First-principles data

crystal & space group & case & theory & remark & result \\
\hline
niobium nitride & P$\bar{6}$m2 & O diffusing interstitially & RPBE on rescaled r2SCAN geometries & not checked against measurements; a lower path may have been missed & migration barrier for diffusion in three dimensions (without zero-point energy) 3.73 eV; migration barrier for diffusion in three dimensions (with zero-point energy from r2SCAN) 3.67 eV \\
clean α-quartz SiO$_2$(0001) with its dangling bonds closed by Si-O-Si linkages & - & reaction GaMe3 → GaMe2* + Me* (dissociative adsorption), computational cell spanning 1.44 nm^2 & transition-state theory on rev-vdW-DF2//r2SCAN+rVV10 & r2SCAN+rVV10 missed its lab check on barriers; may be largely strain & log10 of the rate constant of crossing the barrier in s⁻¹ (from the adsorbed state, 300 °C) -14.4; log10 of the rate constant of crossing the barrier in s⁻¹ (from the adsorbed state, 400 °C) -10.6 \\
ordered GeSe$_{0.25}$S$_{0.75}$ & P$\bar{1}$ & point defect P$_\text{Se}$, ordered alloy & r2SCAN+rVV10 with HSE06 band edges & this method missed its lab check & highest stable charge 0.00 e; lowest stable charge -1 e \\
GaN(10-10), with one NH2 on each top Ga and one H on each top N & - & reaction N-H* + Ga(NMe2)3 → N-Ga(NMe2)2* + HNMe2 (first ligand exchange), 0.99 nm² cell & rev-vdW-DF2//r2SCAN+rVV10 & r2SCAN+rVV10 missed its lab check on barriers; the path ends above the lowest product, and the step's own rise may be far lower & overall barrier (largest rise from any state to a later one, desorption included) 1.65 eV \\
amorphous In-Ga oxide (In:Ga = 1:5) & - & Ga atom (bonded to 5 O at 1.81 to 2.27 Å), defect-free, quenched sample 5 & r2SCAN with semicore states & such values missed their lab check; a learned potential made the glass & quadrupole coupling C_Q of ⁷¹Ga 25.7 MHz \\
gaseous Hf(SiCl3)(NMe2)3⁻ & - & doublet, anion of: tris(dimethylamido)(trichlorosilyl)hafnium & ωB97X-D3(BJ) & - & Hirshfeld charge on the Hf atom 0.51 e; Hirshfeld charge on the trichlorosilyl ligand -0.68 e; least positive Hirshfeld charge on one dimethylamido ligand -0.32 e; most positive Hirshfeld charge on one dimethylamido ligand -0.23 e; Hirshfeld spin population on the Hf atom 0.53; Hirshfeld spin population on the trichlorosilyl ligand 0.34 \\
a Ge dangling bond (backed by three Ge) near the interface of SiO2 on Ge(001) & - & 1.1 Å into the Ge from interface 2, total charge 0, reaction: Ge• + HF → Ge-F + H & DFT (r2SCAN) & one path at one site in one model; not checked against measurements & reaction energy (final less initial state) 1.83 eV \\
baddeleyite-type hafnium oxide & - & N$_\text{O}$-Li$_\text{i}$ pair, charge +1, spin 1/2, on the O site with 3 Hf at a mean 2.08 Å, about C1 symmetry, nucleus: O with 3 Hf at 2.05 to 2.14 Å, 2.81 Å from the atom with the most spin & r2SCAN on HSE06 geometries & this charge is never the stable one; in a test radical the isotropic part was over 25% off the all-electron value & isotropic ¹⁷O hyperfine coupling a -11.1 MHz; axial ¹⁷O hyperfine coupling b (A∥ = a + 2b) -6.33 MHz \\
(110) face of bare tantalum & - & ordered monolayer of the phosphonic acid C12H11O3P (R-PO(OH)2 → RPO3H* + ½ H2, R = biphenyl-4-yl), packing density 3.72 molecules/nm², 2 per supercell & BEEF-vdW on rev-vdW-DF2 geometries & not checked against measurements & reaction energy per molecule (from the uncoated surface and the gas, negative if favourable) -3.12 eV; work function of the uncoated surface 5.01 eV \\
adsorbed tin cluster of 4 atoms on clean NiAl(110) & - & minimum-energy configuration found, non-reacted with the surface & RPBE & the same calculation in r2SCAN+rVV10 missed its lab check & binding energy per atom against isolated adatoms (positive if bound) 0.18 eV; energy to detach one atom as an isolated adatom 0.33 eV; binding energy per atom against free atoms (positive if bound) 3.31 eV; energy to split into adsorbed clusters of 2 and 2 atoms 0.31 eV \\
c-silicon & - & Pt$_\text{Si}$-Li$_\text{i}$ pair, charge 0, spin 1/2, about C1 symmetry, nucleus: Si with 4 Si at 2.35 to 2.36 Å, 3.86 Å from the atom with the most spin, mean of 2 alike & r2SCAN on HSE06 geometries & the ground state is unsure & net spin on the atom (in its Voronoi cell) 0.032 electrons \\
β-ZrF$_4$(100) with one extra ZrF$_4$ unit & - & ligand transfer F* + TiCl4 → Cl* + TiFCl3, which hands Cl to the added Zr atom (originally bonded to 6 F; already with 1 Cl in place of as many F), in-plane supercell area: 1.54 nm2 & RPBE//r2SCAN+rVV10 & not checked against measurements & adsorption energy before reaction (negative if bound) 1.02 eV; reaction energy (from the separated reactants to the separated products) 0.14 eV; reaction energy (from the separated reactants to the adsorbed products, before desorption) 0.54 eV; desorption energy of the gaseous product -0.40 eV \\
GaS homobilayer, both layers in the same orientation, stacked AbbA AbbA & - & compressed along the stacking direction at 4 GPa, stacking written bottom first, anions in caps & optB86b-vdW & not checked against measurements & energy (enthalpy) relative to AbbA BccB stacking 230.13 meV per unit cell; interlayer spacing between the facing atomic planes 3.293 Å \\
copper & Fm$\bar{3}$m & ordered alloy with Be substituting for 1 of 16 Cu atoms, Cu$_{15}$Be (charge state 0, space group Im-3m) & RPBE & - & mean lattice constant a (of the host's cell) 3.651 Å \\
c-boron nitride & - & Si$_\text{B}$-Si$_\text{B}$ pair, charge +1, spin 1/2, about C2v symmetry, nucleus: N with 3 B at 1.55 to 1.57 Å and 1 Si at 1.70 Å, 1.7 Å from the atom with the most spin, mean of 4 alike & PBEsol on HSE06 geometries & - & isotropic ¹⁴N hyperfine coupling a 14.7 MHz; axial ¹⁴N hyperfine coupling b (A∥ = a + 2b) 1.52 MHz; quadrupole coupling eQVzz/h of ¹⁴N -0.62 MHz; net spin on the atom (in its Voronoi cell) 0.035 electrons \\
rhodium & Fm$\bar{3}$m & Sn impurity on the (111) surface, unreconstructed vicinal (332) surface, close-packed B-type steps (triangular microfacet), terrace width 12.3 Å, one Sn atom per 8.0 Å of step length & r2SCAN+rVV10 on rescaled PBEsol geometries & this method missed its lab check; run without spin, though the metal is nearly magnetic & binding energy to the step (from its best terrace site to its best step site, positive if it gathers at steps) 0.39 eV; change in the step energy per length (on moving the Sn from the terrace to the step) -48 meV/Å; log10 of the ratio of its best step site's occupancy to its best terrace site's (dilute Boltzmann estimate at 25 °C) 6.5; log10 of the ratio of its best step site's occupancy to its best terrace site's (dilute Boltzmann estimate at 200 °C) 4.1; log10 of the ratio of its best step site's occupancy to its best terrace site's (dilute Boltzmann estimate at 400 °C) 2.9 \\
gaseous Rh(hfac)(CO) & - & name: carbonyl(hexafluoroacetylacetonato)rhodium & G0W0@ωB97X-D3(BJ)//ωB97X-D3(BJ) & not checked against measurements & binding energy of occupied level 31 (counted from the highest, with levels of like energy grouped) 35.1 eV; binding energy of occupied level 32 (counted from the highest, with levels of like energy grouped) 38.4 eV \\
H-covered diamond (110) surface & - & reaction H* → H(g) (desorption of a radical) at a surface C atom, 1.07 nm² simulation cell & rev-vdW-DF2//r2SCAN+rVV10 & not checked against measurements & desorption energy 4.34 eV \\
O vacancy with added H near the amorphous Al$_2$O$_3$/amorphous SiO$_2$ interface & - & distance from interface 1 into the amorphous Al$_2$O$_3$: 2.1 Å & hybrid DFT (HSE06) & one site in one model & net spin moment (charge state 0) 1 μB; length of the H atom's shortest bond, to Al (charge state 0) 1.720 Å; intrinsic atomic orbital (IAO) charge of the H atom (charge state 0) -0.25 e; largest Hirshfeld spin of one atom, on Al (charge state 0) 0.40 μB \\
amorphous phase of In-Ga-Zn-O with 2:1:1 cation stoichiometry & - & O atom (of a hydroxyl; neighbours In at 2.08 Å (which has 6 O), In at 2.29 Å (6 O), In at 2.51 Å (7 O); H at 0.982 Å; 0.98 Å from the defect) at interstitial H (charge +1; as a hydroxyl; nearest metals Zn at 2.5 Å, In at 2.5 Å, Ga at 2.7 Å, In at 2.7 Å and In at 2.9 Å) & r2SCAN ΔSCF & a learned potential made the glass; includes a lasting rearrangement of the glass; without the cell's charged background, about 0.2 eV higher per unit of positive charge & core-level O 1s binding-energy shift (relative to its element's mean in the defect-free film) 0.73 eV \\
gas-phase ligand exchange Ir(cod)Cp + AlCl3 → Ir(cod)Cl + AlCpCl2 & - & cod: 1,5-cyclooctadiene & PBE0-D3(BJ)//ωB97X-D3(BJ) & not checked against measurements & reaction enthalpy at 298 K 145.5 kJ/mol \\
bilayer of GaSe-type In2SeTe (Se-In-In-Te from the bottom) in AbbA BccB stacking & - & stacking listed bottom to top, anions in uppercase & r2SCAN+rVV10 & - & interlayer spacing between the facing atomic planes 3.229 Å; interlayer shear mode of rigid layers 12.4 cm-1; interlayer breathing mode of rigid layers 21.2 cm-1 \\
non-crystalline In-Zn oxide of metal composition In:Zn = 1:1 & - & Zn atom (bonded to 4 O at 1.88 to 2.18 Å), quenched structure 6, no defects & LAK on r2SCAN geometries & such values missed their lab check; a learned potential made the glass & quadrupole coupling C_Q of ⁶⁷Zn 35.1 MHz \\
the reaction SiBrCH3* → SiCH3* + Br* on Mo(110) & - & - & optB88-vdW//rev-vdW-DF2 & the same calculation in rev-vdW-DF2 missed its lab check; the saddle is mainly another motion than the bond's breaking & activation barrier from the adsorbed reactant 0.05 eV \\
extra oxygen atom in an interstitial position near the boundary between Al$_2$O$_3$ (amorphous) and MoS$_2$ (monolayer) & - & depth 2.1 Å in a-Al$_2$O$_3$ from interface 1, q = +2: 1 Al and 1 O neighbours, q = -2: 2 Al and 1 H neighbours & HSE06+D3(BJ) & one site in one model; one charge is only metastable; the glass itself may hold the carrier; its depth differs with its charge; this method missed its lab check; includes rebonding & mass-weighted displacement ΔQ between the charge states (+1/0) 13.3 amu^½ Å \\
Si_2Ge≡Ge• dangling bond with added O, near the SiO$_2$/relaxed Si$_{0.5}$Ge$_{0.5}$(001) interface & - & 0.9 Å deep in Si$_{0.5}$Ge$_{0.5}$, measured from interface 1 & hybrid DFT (HSE06) & one site in one model; a lower structure may be missing; the passivant also bonds to other atoms; its rebonding leaves an atom further out short of a bond; this method missed its lab check & transition level above valence band of Si0.5Ge0.5 (+1/0) 0.05 eV; transition level above valence band of Si0.5Ge0.5 (0/-1) 0.77 eV \\
copper dialuminide & I4/mcm & freestanding 1.12 nm (101) film, 18 atomic layers, Al termination top and bottom, bulk-truncated d$_{12}$(Al–Cu) = 0.34 Å, ordered H adatoms (4.3 nm⁻²) on the top face only, 300 K, I ∥ [010] & RPBE on rescaled r2SCAN geometries & not checked against measurements & ballistic conductance per width (Fermi level shifted by -0.2 eV) 8.20 G₀/nm; ballistic conductance per width (Fermi level shifted by -0.1 eV) 8.48 G₀/nm; ballistic conductance per width (Fermi level shifted by +0.1 eV) 7.44 G₀/nm; ballistic conductance per width (Fermi level shifted by +0.2 eV) 7.49 G₀/nm \\
clean (110) surface of GaAs & - & surface Ga atom (bonded to 3 As, and to O of the adsorbate; 0.4 Å below the adsorbate-free surface's top heavy atom; one of 2 alike) beside intact adsorbed O3, surface coverage 0.74 nm⁻² & PBEsol ΔSCF on r2SCAN+rVV10 geometries & its lab check passed, but had no case like this; at best metastable, as a reacted form is lower; a bond of the surface opens & core-level Ga 2p3/2 binding-energy shift (relative to the substrate's own line) 0.26 eV \\
gas-phase abstraction Ti(N(CH3)2)2Cl2 + NH2 → Ti(CH3NCH2)(N(CH3)2)Cl2 + NH3 & - & - & PW6B95-D3(BJ)//ωB97X-D3(BJ) & the same calculation in ωB97M-V missed its lab check on transition metals' reaction enthalpies & reaction enthalpy at 298 K -127.6 kJ/mol \\
chlorine-passivated Si$_{0.5}$Ge$_{0.5}$(100)-2×1 surface with a single Cl bonded to every dimer atom & - & etch step (*Si)SiCl3 → *SiCl + SiCl2(g) (SiCl2 leaving; once the site has reacted with 2 Cl2), Si centre, initial d(Si–Cl) = 2.05, 2.05, 2.06 Å, d(Si–Si) = 2.46 Å, breaking the bonds initially 2.06 and 2.46 Å long, 1.22 nm² cell & transition-state theory on r2SCAN+rVV10 & this method missed its lab check on barriers; includes the strain of a crowded layer; one random arrangement of the alloy; the products lie above the transition state & log10 of the rate constant of crossing the barrier in s⁻¹ (25 °C) -0.7; log10 of the rate constant of crossing the barrier in s⁻¹ (250 °C) 5.3; log10 of the rate constant of crossing the barrier in s⁻¹ (600 °C) 8.4 \\
OsAl & Pm-3m & Cd on Al's site & optB86b-vdW on r2SCAN geometries & not checked against measurements & solution energy (against bulk Cd and bulk Al) 3.25 eV \\
the reaction Co(acac)3* → Co(acac)2* + acac* on Si-terminated CoSi2(111) precovered with 4.0 Si per nm² & - & 1.49 nm² cell, acac: acetylacetonate & RPBE//rev-vdW-DF2 & DFT didn't follow the whole path; it binds differently on the clean surface; the clean surface's cell may differ in width; the clean surface's value is doubtful & energy of the transition state less that on the clean surface, both relative to the gas -0.93 eV \\